Simulation summary

crystal & space group & theory & remark & net spin moment [μB per atom] \\
\hline
AlRuBa$_2$O$_6$ & Fm$\bar{3}$m & r²SCAN+D3(BJ)-ATM & not the ground state & 0.30 \\